Crystal  Symmetry  Case  Method  Remark  Total magnetic moment per cell [Bohr magnetons]  Maximum site-projected spin moment [Bohr magnetons]
trigonal In₃Ga₂AlN₆  P3m1, #156  neutral missing N atom (site 4 of 6), calculated in a cell of 36 atoms  PBEsol  doubtful  0.125  0.007
monoclinic ZrTi₃O₈  Cm, #8  neutral missing Ti atom (site 3 of 3), calculated in a cell of 36 atoms  PBEsol  -  4  0.551
monoclinic Li₂In₂SeS₃  C2, #5  P replacing S (site 2 of 2), with 16.7% phosphorus  LDA  -  1  0.273
gamma-Ge3N4  Fd-3m  neutral Ge vacancy (6-fold site), 28-atom cell  PBEsol+D3  -  4  0.221